DFT results

| compound | space group | system | functional | remark | result |
|---|---|---|---|---|---|
| V3Ta3O13 | #8 | N(O) (site 12 of 13), on 1 of 26 sublattice sites | GGA-PBEsol | doubtful: it relaxed to a cell whose proportions differ from the given one's by over 8% | theoretical largest energy gap near the Fermi level 1.187 eV; theoretical highest occupied to lowest unoccupied eigenvalue gap 0.000 eV |
| ZnPdLa2As2O2 | #115 | S(As), on 1 of 8 sublattice sites | HSE | - | substitution energy -1.29 eV |
| Y2CuGeBi | #194 | La(Y), on 1 of 12 sublattice sites | r²SCAN | - | near-Fermi-level density of states (DOS, window half-width ≈ 0.4 eV) 0.227 states/eV per atom |
| MgTaRh2 | P4/mmm | (110) surface, 6.4 Å film | GGA-PBEsol | - | γ_surf 2.04 J/m2 |
| MnC2N2S2 | #2 | neutral N(C), 28-atom supercell, referenced to the pure elements | MACE-MPA-0 (machine-learned potential) | doubtful: it includes the strain energy of another functional's geometry | E_f 0.35 eV |
| FeHf6Ge2 | #157 | neutral N(i), 27 atoms/cell | optPBE-vdW | - | near-Fermi-level density of states (DOS, window half-width ≈ 0.4 eV) 0.798 states/eV per atom |
| ZnPt2Si2 (110) | #12 | 12.4 Å slab | HSE | doubtful: it includes the strain energy of another functional's geometry | γ_surf 1.37 J/m2 |
| A15 IrV3 | #223 | Pb(V), on 1 of 24 sublattice sites | AM05 | - | near-Fermi-level density of states (DOS, window half-width ≈ 0.4 eV) 0.860 states/eV per atom |